Calculated properties

| crystal | space group | method | result |
|---|---|---|---|
| CrNi2B4 | Immm | r2SCAN | largest site-resolved magnetic moment 1.76 μB; volume magnetization μ_0M 0.00 T; magnitude of the spin polarization at the Fermi level 0.0 %; energy of the lowest non-ferromagnetic order relative to the ferromagnetic state -34 meV per magnetic atom |
| CaFe2HgAs2 | P4mm | r2SCAN | largest site-resolved magnetic moment 2.83 μB; volume magnetization μ_0M 0.00 T; magnitude of the spin polarization at the Fermi level 0.0 %; energy of the lowest non-ferromagnetic order relative to the ferromagnetic state -104 meV per magnetic atom |
| SrAcMnFeO6 | P4/nmm, No. 129 | r2SCAN+U | largest site-resolved magnetic moment 3.81 μB; magnitude of the spin polarization at the Fermi level 100 %; energy of the lowest non-ferromagnetic order relative to the ferromagnetic state 7 meV per magnetic atom |
| rubidium ytterbium selenide RbYbSe2 | R-3m, No. 166 | r2SCAN | largest site-resolved magnetic moment 0.67 μB; volume magnetization μ_0M 0.00 T; magnitude of the spin polarization at the Fermi level 0.0 %; energy of the lowest non-ferromagnetic order relative to the ferromagnetic state -3 meV per magnetic atom |